First-principles data

Q: What does DFT-LDA give for SnSi7C8 (Cm, no. 8) (+3% shear, axes [001] and [010])?
A: The electron band mass is 0.34 m₀.

Task: estimate the GGA-PBE result for AlNb (P4/mmm, no. 123).
Answer: average volume per atom 17 A^3/atom

Q: What does HSE06@PBE give for Sn3SiC4 (P-43m, no. 215) ((001) in-plane biaxial strain of +1.5%)?
A: The calculated direct gap Eg,dir is 2.236 eV.

Q: What does WC give for a freestanding sheet of Al2ZnO4 (remark: doubtful)?
A: The E_vac − EF is 2.5 eV.

Task: estimate the GGA-PBEsol result for LiAlH4 (I41/a).
Answer: a 4.508 Å, cell parameter along the c axis 9.935 Å, ρ 1.249 g/cm3, mean nearest-neighbour distance 1.713 Å, shortest Li–X distance (X in the first shell) 2.015 Å and maximum first-shell bond length around lithium 2.114 Å
As measured, LiAlH4 (P21/c) has a density of 917 kg/m³ (298 K).

Task: estimate the PET-OMat-S (machine-learned potential) result for Cd2Sc (I41/amd, no. 141) (remark: without LO-TO splitting).
Answer: highest optical phonon frequency at Γ 197 cm⁻¹

Q: What does GGA-PBEsol give for AlSc3N4 (I4/mmm, no. 139) ((001) in-plane biaxial strain of -0.5%)?
A: The a is 4.388 Å, the cell parameter along the c axis is 8.731 Å, the ρ is 4.304 g/cm3, the mean nearest-neighbour distance is 2.152 Å, the shortest N–X distance (X in the first shell) is 2.097 Å and the maximum first-shell bond length around nitrogen is 2.268 Å.

Q: What does GGA-PBE give for ZrHf3S8 (I-42m, no. 121)?
A: The calculated bandgap is 1.0 eV.

Q: What does GGA-PBE give for Nb2TaHfSi4 (Pmmm, no. 47) (at p = 10 GPa)?
A: The DOS within ~0.2 eV of EF is 0.458 states/eV per atom.

Q: What does GGA-PBE give for LuOCl (P4/nmm, no. 129)?
A: The ρ is 6.500 g/cm3, the mean nearest-neighbour distance is 2.472 Å, the a is 3.738 Å and the ⟨d⟩ from the Lu site to its 4 NNs is 2.190 Å.

Q: What does GGA-PBEsol give for AlY3O6 (Cm, no. 8) ((001) in-plane biaxial strain of +2.4%)?
A: The a is 13.52 Å, the unit-cell edge length b is 3.540 Å, the cell parameter along the c axis is 6.004 Å, the ρ is 4.516 g/cm3, the mean nearest-neighbour distance is 2.021 Å and the shortest Y–X distance (X in the first shell) is 2.091 Å.

Q: What does HSE06@PBE give for InBN2 (P3m1, no. 156)?
A: The calculated bandgap is 1.9 eV.

Q: What does LDA (VWN) give for a freestanding sheet of Ga2TeSe?
A: The calculated bandgap is 1.1 eV.

Q: What does PET-OMat-S (machine-learned potential) give for Al3Ga2P2As3 (Cm, no. 8) ((001) in-plane biaxial strain of +1.2%)?
A: The average volume per atom is 23 A^3/atom.

Q: What does GGA-PBEsol give for PbSi3CGe3 (Pmm2, no. 25) ((100) in-plane biaxial strain of +1%)?
A: The average volume per atom is 20 A^3/atom.

Q: What does PBE+D3(BJ) give for MoWS3Se (P3m1, no. 156) (ε_biax = -2.25% in the (0001) plane, all other strains zero)?
A: The mean nearest-neighbour distance is 2.411 Å, the shortest S–X distance (X in the first shell) is 2.390 Å and the maximum first-shell bond length around sulfur is 2.391 Å.

Task: estimate the MACE-MPA-0+D3(BJ) (machine-learned potential) result for SnMg2SiN4 (C2, no. 5) (at p = 16 GPa).
Answer: average volume per atom 11 A^3/atom

Task: estimate the GGA-PBEsol result for SO2 (P41212, no. 92).
Answer: electron band mass 5.77 m₀

Task: estimate the GGA-PBEsol result for Bi2Fe2Sr (I4/mmm, no. 139).
Answer: ρ 8.814 g/cm3, mean nearest-neighbour distance 2.826 Å, a 3.733 Å, cell parameter along the c axis 16.69 Å and ⟨d⟩ from the Bi site to its 4 NNs 2.701 Å

Task: estimate the MACE-MPA-0 (machine-learned potential) result for Sc3Zn2InO8 (Cm) (+1.5% biaxial strain in the (010) plane).
Answer: E_strained − E_unstrained 3.564 meV per atom and average in-plane stress (tensile positive) 2.969 GPa

Q: What does GGA-PBE give for Cd4SSeTe2 (Pm, no. 6) (at p = 0.5 GPa)?
A: The a is 7.314 Å, the unit-cell edge length b is 4.465 Å, the cell parameter along the c axis is 7.734 Å, the ρ is 5.363 g/cm3, the mean nearest-neighbour distance is 2.666 Å and the shortest Cd–X distance (X in the first shell) is 2.562 Å.

Task: estimate the GGA-PBEsol result for Ti2PbGeO6 (P4mm, no. 99).
Answer: static εr 76

Q: What does DFT-LDA give for SnGeSe2 (Pmc21, no. 26) (ε_biax = +1.5% in the (001) plane, all other strains zero)?
A: The electron band mass is 0.25 m₀.

Q: What does SevenNet-l3i5 (machine-learned potential) give for hexagonal Gd2O3 (P-3m1) (+1% biaxial strain in the (0001) plane)?
A: The E_strained − E_unstrained is 2.276 meV per atom and the average in-plane stress (tensile positive) is 2.464 GPa.